Q: What does DFT-LDA give for the (001) surface of NaHg (space group Cmcm) (5.1 Å film) (remark: doubtful: it includes the strain energy of another functional's geometry)?
A: The surface energy is 0.36 J/m².

Task: estimate the DFT-LDA result for MgYAu2Zn2 (11-20) (space group P-3m1) (film 8.9 angstroms in thickness) (remark: doubtful: it includes the strain energy of another functional's geometry).
Answer: surface energy 1.67 J/m²

Task: estimate the AM05 result for Sc5PdNi4 (110) (space group P4/mmm) (film 8.9 angstroms in thickness) (remark: doubtful: it includes the strain energy of another functional's geometry).
Answer: surface energy 1.53 J/m²

Task: estimate the EAM (force field) result for the (110) surface of Ag7Al3 (space group Pmm2) (9.4 Å film).
Answer: surface energy 0.94 J/m²

Q: What does PET-OMAD-S (machine-learned potential) give for the (110) surface of Ca2MgAu (space group P4/mmm) (10.2 Å film)?
A: The surface energy is 0.57 J/m².

Task: estimate the DFT-LDA result for BaMg5Au2 (100) (space group Immm) (film 10.8 angstroms in thickness) (remark: doubtful: it includes the strain energy of another functional's geometry).
Answer: surface energy 0.98 J/m²

Task: estimate the r2SCAN+D3(BJ)-ATM result for silver indium ditelluride (010) (space group Pna21) (film 13.6 angstroms in thickness).
Answer: surface energy 0.34 J/m²

Task: estimate the BEEF-vdW result for Pt5Ge (110) (space group C2/m) (film 13.4 angstroms in thickness) (remark: doubtful: it includes the strain energy of another functional's geometry).
Answer: surface energy 1.33 J/m²

Task: estimate the SevenNet-0 (machine-learned potential) result for the (110) surface of Ni7Zn3 (space group C2/m) (10.3 Å film).
Answer: surface energy 1.83 J/m²

Task: estimate the DFT (PBEsol) result for TiPt2 (010) (space group Immm) (film 5.7 angstroms in thickness).
Answer: surface energy 2.76 J/m²

Task: estimate the DFT (PBEsol) result for SrNi2Ge (11-20) (space group R-3m) (film 6.1 angstroms in thickness).
Answer: surface energy 1.29 J/m²

Task: estimate the DFT (PBEsol) result for the (10-11) surface of Ce2SeF4 (space group R-3m) (7.0 Å film).
Answer: surface energy 0.95 J/m²

Q: What does HSE06 hybrid DFT give for LaY4P5 (001) (space group Immm) (film 10.0 angstroms in thickness) (remark: doubtful: it includes the strain energy of another functional's geometry)?
A: The surface energy is 1.61 J/m².

Task: estimate the DFT (PBEsol) result for La4PdNi (101) (space group P4/mcc) (film 9.5 angstroms in thickness).
Answer: surface energy 0.90 J/m²

Task: estimate the HSE06 hybrid DFT result for Ca2AuO2Br (11-20) (space group R-3m) (film 7.5 angstroms in thickness).
Answer: surface energy 0.66 J/m²

Q: What does r2SCAN+SOC give for YCu2As2 (11-20) (space group P-3m1) (film 6.0 angstroms in thickness) (remark: doubtful: it includes the strain energy of another functional's geometry)?
A: The surface energy is 1.04 J/m².

Q: What does r2SCAN meta-GGA give for Ti3Ni2 (110) (space group P4/mmm) (film 6.3 angstroms in thickness)?
A: The surface energy is 1.85 J/m².

Q: What does DFT (PBEsol) give for CsCdBiBr6 (11-20) (space group P312) (film 14.5 angstroms in thickness)?
A: The surface energy is 0.13 J/m².

Task: estimate the r2SCAN meta-GGA result for Ag2GeS3 (100) (space group Imm2) (film 5.7 angstroms in thickness).
Answer: surface energy 0.31 J/m²

Q: What does r2SCAN meta-GGA give for the (110) surface of HfTiMoCu (space group P4mm) (4.6 Å film)?
A: The surface energy is 2.03 J/m².

Task: estimate the optB88-vdW result for the (100) surface of SrCa2Cu9 (space group C2/m) (4.2 Å film) (remark: doubtful: it includes the strain energy of another functional's geometry).
Answer: surface energy 1.26 J/m²

Q: What does SevenNet-0 (machine-learned potential) give for Hf2Pd3In (10-10) (space group P-3m1) (film 4.0 angstroms in thickness)?
A: The surface energy is 1.39 J/m².

Q: What does HSE06 hybrid DFT give for Au5Ag4Ge (101) (space group P4/mmm) (film 5.7 angstroms in thickness) (remark: doubtful: it includes the strain energy of another functional's geometry)?
A: The surface energy is 0.75 J/m².

Task: estimate the HSE06 hybrid DFT result for NaO2Cl (110) (space group C2/c) (film 12.9 angstroms in thickness).
Answer: surface energy 0.11 J/m²

Q: What does r2SCAN+rVV10 give for alpha-PbCl2-type manganous fluoride (001) (film 6.9 angstroms in thickness) (remark: not the ground state; doubtful: the cells may differ in a second way, such as a distortion that only some of them made, so their differences needn't come from the stated change)?
A: The surface energy is 0.48 J/m².

Q: What does SevenNet-l3i5 (machine-learned potential) give for the (100) surface of BaBiS2F (space group P4/nmm) (10.5 Å film)?
A: The surface energy is 0.41 J/m².

Task: estimate the PET-OMat-S (machine-learned potential) result for FeCoNi3 (100) (space group I4mm) (film 6.1 angstroms in thickness).
Answer: surface energy 2.43 J/m²

Task: estimate the PET-OMat-S (machine-learned potential) result for TaMo7 (10-10) (space group R-3m) (film 5.1 angstroms in thickness).
Answer: surface energy 2.79 J/m²

Task: estimate the SOGGA result for Pd7Ni5 (100) (space group C2/m) (film 10.9 angstroms in thickness) (remark: doubtful: it includes the strain energy of another functional's geometry).
Answer: surface energy 2.08 J/m²

Q: What does DFT-LDA give for ordered Pb2CdS1.5Se1.5 (010) (space group C2/m) (film 12.4 angstroms in thickness) (remark: doubtful: it includes the strain energy of another functional's geometry)?
A: The surface energy is 0.53 J/m².

Task: estimate the r2SCAN meta-GGA result for In3NSb2 (100) (space group I-4m2) (film 4.2 angstroms in thickness).
Answer: surface energy 0.34 J/m²

Q: What does HSE06 hybrid DFT give for the (010) surface of TaNb5Ru6 (space group Immm) (10.3 Å film) (remark: doubtful: it includes the strain energy of another functional's geometry)?
A: The surface energy is 2.80 J/m².